Calculated properties

| Formula | Space group | Case | Functional | Remark | Result |
|---|---|---|---|---|---|
| In2BAs3 (11-20) | P3m1, no. 156 | 8.1 Å thick film | PBEsol | - | electron affinity 4.21 eV |
| CdI2-type SnSe2 | - | free-standing 2D crystal, 3 monolayers | PBE+D3(BJ) | - | mean distance to the nearest neighbour 2.730 Å; height between the outermost atoms 15.24 Å; mean spacing of the layers 6.023 Å |
| Ir4SiGe3 | R3 | - | vdW-DF-cx | doubtful: the average over energy may be far from the value at the Fermi level itself, and can even change the other way | density of states within about 0.4 eV of the Fermi level 0.206 states/eV per atom |
| Hg3Zn3Se3Te2S | P31m, no. 157 | substitutional Al on the Zn site, 1 of 9 replaced | MACE-MPA-0 (machine-learned potential) | - | substitution energy -0.06 eV |